CoRu₂Si₆ (space group Immm) was studied in PBEsol, where its electronic DOS in a window of about ±0.2 eV centered on the Fermi energy equals 0.321 states/eV per atom.
CuO (space group P4₂/mmc) ((001) biaxial strain, ε = +1.5%) was studied in LDA, where its electronic DOS in a window of about ±0.2 eV centered on the Fermi energy equals 0.546 states/eV per atom, its average electron speed at the Fermi level equals 3.049 10⁵ m/s, its E_strain equals 2.701 meV/atom and its mean in-plane normal stress in the tension-positive convention equals 3.129 GPa.
Within PBE+rVV10L, HfCrTiN₃ (space group Imm2) is found to have an electronic DOS in a window of about ±0.2 eV centered on the Fermi energy of 0.355 states/eV per atom, a spin polarisation in the vicinity of the Fermi level of -21.64 % and a maximum atom-resolved spin moment of 2.359 μ_B.
Within r2SCAN, YCrGe₃ (space group P6₃/mmc) (magnetic moments reversed on every other (0001) plane) is found to have an electronic DOS in a window of about ±0.2 eV centered on the Fermi energy of 0.509 states/eV per atom and a maximum atom-resolved spin moment of 2.429 μ_B.
fluorite-type PtGa2 (space group Fm-3m) (-0.8% biaxial strain in the (001) plane) was studied in r2SCAN, where its electronic DOS in a window of about ±0.2 eV centered on the Fermi energy equals 0.356 states/eV per atom, its average electron speed at the Fermi level equals 11.26 10⁵ m/s, its E_strain equals 0.598 meV/atom and its mean in-plane normal stress in the tension-positive convention equals -0.620 GPa.
Within LDA, Co4AgCu3 (space group I4/mmm) (+2.4% uniaxial strain along [001], other dimensions held) is found to have an electronic DOS in a window of about ±0.2 eV centered on the Fermi energy of 1.052 states/eV per atom, a spin polarisation in the vicinity of the Fermi level of -72.71 % and a maximum atom-resolved spin moment of 1.776 μ_B.
WPCl (space group P-6m2) was studied in WC, where its electronic DOS in a window of about ±0.2 eV centered on the Fermi energy equals 0.669 states/eV per atom.
Within RPBE, a two-dimensional crystal of ZrMoS₄ is found to have an electronic DOS in a window of about ±0.2 eV centered on the Fermi energy of 0.569 states/eV per atom.
HfV₂O₆ (space group C222) ((100) biaxial strain, ε = -1%) was studied in vdW-DF-C09, where its electronic DOS in a window of about ±0.2 eV centered on the Fermi energy equals 0.256 states/eV per atom, its spin polarisation in the vicinity of the Fermi level equals 92.41 % and its maximum atom-resolved spin moment equals 0.917 μ_B.
Within GFN1-xTB (tight binding), SiGe (space group P63/mmc) is found to have an electronic DOS in a window of about ±0.2 eV centered on the Fermi energy of 0.495 states/eV per atom, an average electron speed at the Fermi level of 6.308 10⁵ m/s and an energy relative to the Cm phase of 386.3 meV/atom.
Within PBE, fcc Ni is found to have an electronic DOS in a window of about ±0.2 eV centered on the Fermi energy of 1.692 states/eV per atom, an average electron speed at the Fermi level of 2.797 10⁵ m/s, a spin polarisation in the vicinity of the Fermi level of -79.87 %, a G_H of 93.47 GPa, a VRH-averaged elastic modulus E of 242.0 GPa and an elastic constant C11 of 273.9 GPa. Experimentally, it has a shear modulus of 76 GPa (typical value), a Young's modulus of 207 GPa (bulk) and a C11 of 250.8 GPa (single crystal, 298 K).
NaBi₂ (space group Fd3̄m) was studied in revPBE (remark: doubtful), where its electronic DOS in a window of about ±0.2 eV centered on the Fermi energy equals 0.623 states/eV per atom.
Pd₃Cu₃Sn₂ (space group R3̄m) was studied in PBE, where its electronic DOS in a window of about ±0.2 eV centered on the Fermi energy equals 0.353 states/eV per atom.
Within PBEsol, AuCoSn₈ (space group C222) (remark: doubtful) is found to have an electronic DOS in a window of about ±0.2 eV centered on the Fermi energy of 0.383 states/eV per atom.
Ta2VMn (space group P2/m) (+1% biaxial strain in the (001) plane) was studied in PBE, where its electronic DOS in a window of about ±0.2 eV centered on the Fermi energy equals 0.998 states/eV per atom, its average electron speed at the Fermi level equals 3.694 10⁵ m/s, its E_strain equals 2.435 meV/atom and its mean in-plane normal stress in the tension-positive convention equals 2.797 GPa.
RuIr (space group P6̄m2) (-3% biaxial (0001) strain at constant perpendicular cell length) was studied in PBE, where its electronic DOS in a window of about ±0.2 eV centered on the Fermi energy equals 0.866 states/eV per atom, its average electron speed at the Fermi level equals 5.854 10⁵ m/s, its E_strain equals 71.95 meV/atom and its mean in-plane normal stress in the tension-positive convention equals -29.73 GPa.